DFT results

Pb$_{2}$ZnPt$_{3}$ (space group Cmcm) / DFT (r2SCAN) / ΔE$_{f}$: -0.34 eV per atom